Simulation summary

| Crystal | Space group | Case | Method | Remark | Result |
|---|---|---|---|---|---|
| reaction in water with HBr and Hf(OH)3(OHf(OH)3) as reactants and HfBr(OH)3 and Hf(OH)4 as products | - | non-ionized species at 1 mol·L⁻¹ in pure water, solvent not modeled explicitly | DLPNO-CCSD(T)/CBS//B3LYP-D4 plus ωB97M-V/SMD solvation | checked against only a few measurements | ΔG_rxn at 25 °C -28.4 kJ mol⁻¹ |
| Na on In's site in free-standing monolayer InSe | - | - | HSE | the same atoms are lower as another defect; such sites, shapes and spins missed their lab check | spin magnetic moment per supercell, charge state -2 0.0 μB; d_min(Na–Se) in charge state -2 2.78 Å; Bader net charge on sodium in charge state -2 0.82 e |
| clean Mo(110) | - | C atom (bonded to 2 H, C and Ru; one of 2 alike) of intact adsorbed tricarbonyl(2,3-dimethylbutadiene)ruthenium, θ = 0.89 nm⁻² | PBEsol ΔSCF on r2SCAN+rVV10 geometries | not checked against measurements; at best metastable, as a reacted form is lower | core-level C 1s binding-energy shift (relative to C bonded to 2 H, C and Ru in gaseous Ru(dmbd)(CO)3, after adding the adsorbate-free surface's work function) -1.40 eV |
| a-InGaZnO (In:Ga:Zn = 2:2:1) | - | O atom (bonded to 2 In and 2 Zn at 1.97 to 2.27 Å), defect-free, melt-quenched sample 1 | LAK on r2SCAN geometries | such values missed their lab check; a learned potential made the glass | ¹⁷O QCC (C_Q) -1.40 MHz |
| thermal ALD of Ru on Ru(10-15) from Ru(cymene)(chd), then CH3OH | - | doses: 10 Pa for 2 s then 100 Pa for 10 s, with 5 s purges, chd: 1,3-cyclohexadiene, cymene: p-cymene | a mean-field microkinetic model on RPBE//rev-vdW-DF2 (worse than guessing on published processes) | this model missed its lab check; every site acts as a step edge in the model; the precursor already loosens a ligand as it lands; the model has no sink for the precursor's carbon, so any that stays limits growth; self-limited growth, with solid C favoured; growth that counts as self-limited may still rise with the dose | net Ru atom uptake per ALD cycle at 100 °C 0.43 atoms/nm² |
| Cl(ads) on CoSi(100), Co/Si-terminated | - | - | rev-vdW-DF2 | this method missed its lab check on binding energies | harmonic-oscillator adsorption free energy at 10 Pa, 200 °C -2.46 eV; harmonic-oscillator adsorption free energy at 10 Pa, 300 °C -2.25 eV; harmonic-oscillator adsorption free energy at 10 Pa, 400 °C -2.05 eV |
| Cu(CH3N(CH3)CH2C(CH3)O)(dmap) adsorbed on Cu(111) | - | dmap: 1-dimethylamino-2-propoxide | RPBE//rev-vdW-DF2 | the same calculation in rev-vdW-DF2 missed its lab check | formation energy w.r.t. Cu(s) + CH4(g) + H2O(g) + NH3(g) + H2(g) 13.14 eV |
| gas-phase reaction Sc(iBu)Cl2 → ScCl2 + iBu | - | - | a collision-limit estimate on PBE0-D3(BJ) | not checked against measurements | log10 of the upper-bound first-order rate constant (s⁻¹) in the high-pressure limit at 200 °C -11.3; log10 of the upper-bound first-order rate constant (s⁻¹) in the high-pressure limit at 300 °C -5.8; log10 of the upper-bound first-order rate constant (s⁻¹) in the high-pressure limit at 400 °C -2.0 |
| surface step AlH3Cl* + ScCl2* → AlH2Cl* + ScHCl2* on the Al/Sc-terminated (111) face of Al3Sc | - | - | rev-vdW-DF2 | this method puts whole depositions too far uphill | surface reaction energy ΔE, each adsorbate in its own cell -0.35 eV |
| isolated Mo adatom on Co(0001) with 25% Mg in the top layer | - | - | transition-state theory on RPBE | not checked against measurements; the adatom is metastable, as it's lower once it enters or rearranges the surface; the added element's arrangement is assumed | single-path hopping rate in the most favourable direction at 25 °C 1.4e-11 s⁻¹; single-path hopping rate in the most favourable direction at 100 °C 7.9e-07 s⁻¹; single-path hopping rate in the most favourable direction at 250 °C 0.20 s⁻¹; single-path hopping rate in the most favourable direction at 400 °C 200 s⁻¹ |
| 4H-SiC(11-20), otherwise H-terminated | - | reaction SiH3* → SiH2* + H* (decomposition of an adsorbed fragment; the group's H moves to a surface C atom that is bonded to its site) at two bonded surface atoms (Si-SiH3 and bare C), A = 1.07 nm² per surface cell | transition-state theory on ωB97M-V//r2SCAN+rVV10 with a CCSD(T) cluster correction | r2SCAN+rVV10 missed its lab check on barriers | log10 of the rate coefficient for crossing the barrier, in s⁻¹, at 1100 °C 8.5; log10 of the rate coefficient for crossing the barrier, in s⁻¹, at 1350 °C 9.2; log10 of the rate coefficient for crossing the barrier, in s⁻¹, at 1600 °C 9.7 |
| gas-phase ion-pair formation e⁻ + Zn(SiMe3)2 → Zn(SiMe3)⁺ + SiMe3⁻ + e⁻ | - | - | PBE0-D3(BJ)//ωB97X-D3(BJ) | not checked against measurements | thermodynamic threshold energy at 0 K 7.80 eV |
| Ir(111) with a quarter monolayer of O adsorbed at fcc hollows in a (2×2) pattern | - | Ta atom (in C10H28N5Ta; bonded to 5 N, and to O of the surface) of reacted Ta(NMe2)5 (split into C10H28N5Ta (on Ir and O) and 2 × H (on Ir)), θ = 0.98 nm⁻² | RPBE ΔSCF on r2SCAN+rVV10 geometries | its lab check passed, but had no case like this; its calibration, in a metal, may not carry over; other products may be lower; less sure for a transition metal in a compound | Ta 4f7/2 core-level binding energy (CLBE, Fermi-level reference, aligned to one measured peak) 24.07 eV |
| dissociative (e,2e) reaction of gas-phase RhOCl leading to neutral RhO and the Cl⁺ ion | - | - | PBE0-D3(BJ)//ωB97X-D3(BJ) | not checked against measurements | thermodynamic threshold energy at 0 K 16.24 eV |
| a-InGaZnO (In:Ga:Zn = 10:1:1) | - | O atom (bonded to 4 In; 3.94 Å from the defect) at interstitial H (charge -1; as H on metal; nearest metals In at 1.9 Å, In at 2.3 Å, In at 2.9 Å, Ga at 3.1 Å and Ga at 3.4 Å) | LAK on r2SCAN geometries | such values missed their lab check; a learned potential made the glass; usually not the lowest form at this charge | ¹⁷O QCC (C_Q) 1.39 MHz |
| the gas-phase dissociative electron attachment e⁻ + NbFCl3 → NbCl3⁻ + F | - | - | CCSD(T)//ωB97X-D3(BJ) | not checked against measurements | thermodynamic threshold energy at 0 K 3.46 eV |
| a-InGaZnO (In:Ga:Zn = 1:1:2) | - | O atom (bonded to 2 Ga and 1 Zn; 3.53 Å from the defect) at interstitial H (charge -1; as a hydroxyl; nearest metals Zn at 2.4 Å, Zn at 2.5 Å, In at 2.7 Å, Zn at 2.8 Å and Zn at 3.3 Å) | r²SCAN | such values missed their lab check; a learned potential made the glass; metals trap two of the electrons, and in HSE06 such forms are almost never as stable as charge +1; includes a lasting rearrangement of the glass | ¹⁷O QCC (C_Q) 3.14 MHz; asymmetry parameter η of the electric field gradient tensor 0.83 |
| adsorbed NiI2 on Si-terminated NiSi2(111) | - | - | detailed balance with unit sticking on RPBE//rev-vdW-DF2 | the same calculation in rev-vdW-DF2 missed its lab check on binding energies | log10 k_des(200 °C) in s⁻¹ -7.5; log10 k_des(300 °C) in s⁻¹ -3.2; log10 k_des(400 °C) in s⁻¹ -0.2 |
| α-GeTe | R3m | I on Te's site | HSE | a further charge may be stable; this method missed its lab check | max. stable charge state q 1 e; lower limit of the stable charge states 0.00 e |
| an isolated pair of neutral Na and Pb atoms | - | lowest electronic state found, head-on collision, by centre-of-mass energy | scalar-relativistic r2SCAN | not checked against measurements | closest-approach distance at 300 eV 0.791 Å; closest-approach distance at 1000 eV 0.554 Å; closest-approach distance at 3000 eV 0.3809 Å |
| bare W(110) | - | surface W atom (bonded to 10 W, and to Cl of the adsorbate; level with the adsorbate-free surface's top heavy atom; one of 3 alike) beside the adsorbed product of the step MoO2Cl2 → MoO2Cl* + Cl*, coverage 0.88 per nm² | PBEsol ΔSCF on r2SCAN+rVV10 geometries | its lab check passed, but had no case like this; the product may have lower forms | W 4f7/2 core-level binding energy (CLBE, Fermi-level reference, aligned to one measured peak) 31.24 eV; ΔBE(W 4f7/2) vs. the substrate peak -0.15 eV |
| gas-phase reaction In(C5Me5) → In + C5Me5 | - | - | PBE0-D3(BJ) | not checked against measurements; spin-orbit coupling is treated only roughly | bond strength as the dissociation enthalpy at T = 298 K 264.9 kJ mol⁻¹; reaction entropy ΔSr (298 K, 1 bar) 159 J/(mol K) |
| β-Si3N4 (0001) surface with NH2 and NH densities of 6.0 and 6.0 nm⁻², respectively | - | reaction N-H* + ZrCp(NMe2)3 → N-Zr(C5H5)(NMe2)2* + HNMe2 (first ligand exchange), A = 1.50 nm² per surface cell | ωB97M-V//r2SCAN+rVV10 | r2SCAN+rVV10 missed its lab check on barriers | activation energy from the adsorbed state 1.12 eV; relative energy of the transition state (zero = separated reactants) 0.16 eV; activation energy of the reverse reaction starting from the adsorbed products 0.44 eV |
| tricarbonyl(2,3-dimethylbutadiene)ruthenium adsorbed on hydroxylated anatase TiO2(001), with 4.7 terminal OH per nm² | - | coverage 0.78 per nm², intact | HSE06-D3//r2SCAN+rVV10 | not checked against measurements; the real surface's reconstruction is left out | adsorption energy, negative when adsorption is favourable -0.90 eV |